Computed values

PET-OMat-S (machine-learned potential) predicts that monoclinic PdNiZr₄P₂ (Pm, #6) has a bulk modulus B0 of 144 GPa. r²SCAN predicts that orthorhombic Pt₇Rh₂ (Fmmm, #69) (on the lattice of Co2Pt7) has a bulk modulus B0 of 317 GPa. GGA-PBEsol predicts that α-cristobalite silicon dioxide has a bulk modulus B0 of 13 GPa. As measured, it has a bulk modulus of 16.4 GPa (α-cristobalite, 298 K, adiabatic, Voigt-Reuss-Hill average). GGA-PBEsol gives ScPtAg2 (P4/mmm) a bulk modulus B0 of 135 GPa. HSE predicts that V7AlN2 (Fm-3m) has a bulk modulus B0 of 246 GPa. PET-OMat-S (machine-learned potential) gives monoclinic NiSr₂I (P2₁/m, #11) a bulk modulus B0 of 19 GPa. SevenNet-0 (machine-learned potential) gives tetragonal Sc₄CGa₂ (I4/mmm, #139) a bulk modulus B0 of 67 GPa. GGA-PBEsol gives tetragonal Nb₂CrCN₂ (I4/mmm, #139) a bulk modulus B0 of 266 GPa.